Task: estimate the GGA-PBEsol result for LaLiO2 in P21/c.
Answer: theoretical density 5.77 g/cm³ and energy relative to the most stable decomposition products 3 meV per atom

Task: estimate the r²SCAN result for PtTl in P63/mmc.
Answer: theoretical density 15.24 g/cm³, energy relative to the most stable decomposition products -43 meV per atom, atomisation energy per atom 4.07 eV/atom and electronic density of states at the Fermi level N(E_F) 0.30 per eV per atom

Q: What does r2SCAN+rVV10 give for Bi2O14PbSe2Te in P-31c?
A: The theoretical density is 6.05 g/cm³, the energy relative to the most stable decomposition products is 108 meV per atom and the atomisation energy per atom is 3.76 eV/atom.

Q: What does r2SCAN+rVV10 give for La3Cu3Bi4 in I-43d?
A: The theoretical density is 9.52 g/cm³, the energy relative to the most stable decomposition products is 9 meV per atom and the atomisation energy per atom is 4.29 eV/atom.

Q: What does r2SCAN+rVV10 give for Al5Ga4Sb9 in I-4m2?
A: The theoretical density is 4.82 g/cm³, the energy relative to the most stable decomposition products is 3 meV per atom and the atomisation energy per atom is 3.33 eV/atom.

Task: estimate the r2SCAN+U result for Cs8Fe8SnSi15O48 in P1.
Answer: theoretical density 3.47 g/cm³ and energy relative to the most stable decomposition products 21 meV per atom

Q: What does r²SCAN give for GaW3 in P4/nmm?
A: The theoretical density is 16.56 g/cm³, the energy relative to the most stable decomposition products is 100 meV per atom, the atomisation energy per atom is 6.61 eV/atom and the electronic density of states at the Fermi level N(E_F) is 0.52 per eV per atom.

Q: What does r²SCAN give for Ag2HPt6Sn8 in Amm2 (no spin)?
A: The theoretical density is 11.38 g/cm³, the atomisation energy per atom is 4.34 eV/atom and the electronic density of states at the Fermi level N(E_F) is 0.334 per eV per atom.

Q: What does r²SCAN give for CrO12Y6 in R-3?
A: The theoretical density is 5.17 g/cm³ and the atomisation energy per atom is 6.65 eV/atom.

Task: estimate the r²SCAN result for LiLuO2 in I41/amd.
Answer: theoretical density 7.50 g/cm³, energy relative to the most stable decomposition products 7 meV per atom and atomisation energy per atom 6.07 eV/atom

Task: estimate the r2SCAN+rVV10 result for KPSn in P63mc.
Answer: theoretical density 3.60 g/cm³, energy relative to the most stable decomposition products -44 meV per atom and atomisation energy per atom 3.10 eV/atom

Task: estimate the r2SCAN+rVV10 result for BeSiAs2 in Pna21.
Answer: theoretical density 4.13 g/cm³, energy relative to the most stable decomposition products 13 meV per atom and atomisation energy per atom 3.99 eV/atom

Q: What does r²SCAN give for GeMg38O40 in P2/m?
A: The theoretical density is 3.66 g/cm³, the energy relative to the most stable decomposition products is 18 meV per atom and the atomisation energy per atom is 5.23 eV/atom.

Q: What does r2SCAN+rVV10 give for CdTe in P42/mnm?
A: The theoretical density is 5.47 g/cm³ and the atomisation energy per atom is 2.38 eV/atom.
As measured, CdTe (F-43m) has a density of 5.86 g/cm³ (300 K). As measured, CdTe (zincblende, F-43m) has a cohesive energy of 2.08 eV per atom.

Task: estimate the r²SCAN result for N6Sn2Ti9Zn6 in P-1.
Answer: theoretical density 6.11 g/cm³, energy relative to the most stable decomposition products 79 meV per atom, atomisation energy per atom 4.82 eV/atom and electronic density of states at the Fermi level N(E_F) 0.49 per eV per atom

Q: What does r2SCAN0 give for Al7MnNb7O32W in Pm?
A: The theoretical density is 4.69 g/cm³ and the energy relative to the most stable decomposition products is 23 meV per atom.